{"formula": "the gas-phase reaction P(tBu)3 → P(tBu)2 + tBu", "xc": "CCSD(T)//PBE0-D3(BJ)", "BDE at 298 K [kJ/mol]": 231.1}
{"formula": "gas-phase reaction HfCl3(OSiH3) → HfCl2(OSiH3) + Cl", "xc": "ωB97M(2)//PBE0-D3(BJ)", "remark": "not checked against measurements", "BDE at 298 K [kJ/mol]": 507.9}
{"formula": "gas-phase reaction LuCl3 → LuCl2 + Cl", "xc": "CCSD(T)//PBE0-D3(BJ)", "remark": "not checked against measurements", "BDE at 298 K [kJ/mol]": 496.9}
{"formula": "gas-phase reaction BCl2(OSiH3) → BCl(OSiH3) + Cl", "xc": "CCSD(T)//PBE0-D3(BJ)", "remark": "not checked against measurements", "BDE at 298 K [kJ/mol]": 494.8}
{"formula": "gas-phase reaction SiF(OMe)3 → SiF(OMe)2 + OMe", "xc": "CCSD(T)//PBE0-D3(BJ)", "remark": "not checked against measurements", "BDE at 298 K [kJ/mol]": 527.1}
{"formula": "gas-phase reaction InMe3(NMe3) → InMe3 + NMe3", "xc": "ωB97M(2)//PBE0-D3(BJ)", "remark": "this method missed its lab check", "BDE at 298 K [kJ/mol]": 83.9}
{"formula": "gas-phase reaction Ag(hfac)(vtms) → Ag(hfac) + SiMe3(vinyl)", "case": "hfac: hexafluoroacetylacetonato, vtms: vinyltrimethylsilane", "xc": "ωB97M-V//PBE0-D3(BJ)", "remark": "not checked against measurements", "BDE at 298 K [kJ/mol]": 121.0, "reaction Gibbs free energy at 298 K and 1 bar [kJ/mol]": 66, "reaction Gibbs free energy at 500 K and 1 bar [kJ/mol]": 26, "reaction Gibbs free energy at 700 K and 1 bar [kJ/mol]": -13}
{"formula": "gas-phase reaction IrCp(CO)(PH3) → IrCp(CO) + PH3", "xc": "r2SCAN-D4//PBE0-D3(BJ)", "remark": "not checked against measurements; a ground state's spin is unsure", "BDE at 298 K [kJ/mol]": 238.0}
{"formula": "gas-phase reaction Ti(NMe2)3(OEt) → Ti(NMe2)2(OEt) + NMe2", "xc": "r2SCAN-D4//PBE0-D3(BJ)", "remark": "not checked against measurements", "BDE at 298 K [kJ/mol]": 318.8}
{"formula": "gas-phase reaction Ni(PF3)2 → Ni(PF3) + PF3", "xc": "CCSD(T)//PBE0-D3(BJ)", "BDE at 298 K [kJ/mol]": 152.9}
{"formula": "gas-phase reaction WOCl4(OMe2) → WOCl4 + Me2O", "xc": "r2SCAN-D4//PBE0-D3(BJ)", "remark": "this method missed its lab check", "BDE at 298 K [kJ/mol]": 61.1}
{"formula": "gas-phase reaction TaCl2(OiPr)3 → TaCl2(OiPr)2 + OiPr", "xc": "CCSD(T)//PBE0-D3(BJ)", "remark": "not checked against measurements", "BDE at 298 K [kJ/mol]": 447.2}
{"formula": "gas-phase reaction GeH3(NH2) → GeH2(NH2) + H", "xc": "PBE0-D3(BJ)", "BDE at 298 K [kJ/mol]": 324.2, "reaction entropy at a temperature of 298 K and a pressure of 1 bar [J/(mol K)]": 114}
{"formula": "gas-phase reaction SiH → Si + H", "xc": "ωB97M-V//PBE0-D3(BJ)", "BDE at 298 K [kJ/mol]": 303.3, "reaction Gibbs free energy at 298 K and 1 bar [kJ/mol]": 278, "reaction Gibbs free energy at 500 K and 1 bar [kJ/mol]": 260, "reaction Gibbs free energy at 700 K and 1 bar [kJ/mol]": 242}
{"formula": "gas-phase reaction InCpMe2 → InMe2 + Cp", "xc": "CCSD(T)//PBE0-D3(BJ)", "remark": "not checked against measurements", "BDE at 298 K [kJ/mol]": 259.9}
{"formula": "gas-phase reaction Si(vinyl)F3 → SiF3 + vinyl", "xc": "ωB97M-V//PBE0-D3(BJ)", "remark": "not checked against measurements", "BDE at 298 K [kJ/mol]": 457.9, "reaction Gibbs free energy at 298 K and 1 bar [kJ/mol]": 406, "reaction Gibbs free energy at 500 K and 1 bar [kJ/mol]": 370, "reaction Gibbs free energy at 700 K and 1 bar [kJ/mol]": 334}
{"formula": "gas-phase reaction Fe(dmamp)2 → Fe(dmamp) + dmamp", "case": "dmamp: 1-dimethylamino-2-methyl-2-propoxo", "xc": "ωB97M(2)//PBE0-D3(BJ)", "remark": "not checked against measurements; the functionals disagree widely; a ground state's spin is unsure", "BDE at 298 K [kJ/mol]": 469.9}
{"formula": "gas-phase reaction Li(hfac) → Li + hfac", "case": "hfac: hexafluoroacetylacetonato", "xc": "ωB97M(2)//PBE0-D3(BJ)", "remark": "not checked against measurements", "BDE at 298 K [kJ/mol]": 526.5}
{"formula": "gas-phase reaction SnCl3(SMe) → SnCl3 + SMe", "xc": "ωB97M-V//PBE0-D3(BJ)", "remark": "not checked against measurements", "BDE at 298 K [kJ/mol]": 265.5, "reaction Gibbs free energy at 298 K and 1 bar [kJ/mol]": 217, "reaction Gibbs free energy at 500 K and 1 bar [kJ/mol]": 182, "reaction Gibbs free energy at 700 K and 1 bar [kJ/mol]": 148}
{"formula": "the gas-phase reaction AlHEt2 → AlHEt + Et", "xc": "r2SCAN-D4//PBE0-D3(BJ)", "remark": "not checked against measurements", "BDE at 298 K [kJ/mol]": 289.5}
{"formula": "gas-phase reaction InMe2F → InMeF + Me", "xc": "CCSD(T)//PBE0-D3(BJ)", "remark": "not checked against measurements", "BDE at 298 K [kJ/mol]": 260.6}
{"formula": "gas-phase reaction SiF3Cl → SiF2Cl + F", "xc": "r2SCAN-D4//PBE0-D3(BJ)", "BDE at 298 K [kJ/mol]": 652.5}
{"formula": "gas-phase reaction In(NHMe)3 → In(NHMe)2 + NHMe", "xc": "ωB97M-V//PBE0-D3(BJ)", "remark": "not checked against measurements", "BDE at 298 K [kJ/mol]": 262.4, "reaction Gibbs free energy at 298 K and 1 bar [kJ/mol]": 210, "reaction Gibbs free energy at 500 K and 1 bar [kJ/mol]": 173, "reaction Gibbs free energy at 700 K and 1 bar [kJ/mol]": 135}
{"formula": "gas-phase reaction Si(NMe2)3(dmae) → Si(NMe2)3 + dmae", "case": "dmae: 2-dimethylaminoethoxo", "xc": "PBE0-D3(BJ)", "remark": "not checked against measurements", "BDE at 298 K [kJ/mol]": 463.9, "reaction entropy at a temperature of 298 K and a pressure of 1 bar [J/(mol K)]": 228}